Computed values

- PbSnO$_2$, isolated sheet, uniaxially strained in-plane by +2%, normal to a shortest lattice vector: DFT-LDA ionization energy 5.06 eV
- MoSTe, isolated sheet, under an in-plane biaxial strain of +1%: HSE06@PBE (remark: doubtful) ionization energy 4.53 eV